{"compound": "ZnPdLa2 (110) surface", "space_group": "P2_1/m, #11", "system": "10.6 Å slab", "method": "r2SCAN+SOC", "work function φ [eV]": 3.78}
{"compound": "InIr2Ti (110) surface", "space_group": "P4/mmm, #123", "system": "6.3 Å slab", "method": "DFT (r2SCAN)", "work function φ [eV]": 4.58}
{"compound": "ordered InAs0.6Sb0.4 (100) surface", "space_group": "C2/m, #12", "system": "9.3 Å slab", "method": "SCAN+rVV10", "work function φ [eV]": 4.65}
{"compound": "AgAu3 (0001) surface", "space_group": "P6_3/mmc, #194", "system": "9.6 Å slab", "method": "MS0", "remark": "doubtful", "work function φ [eV]": 5.06}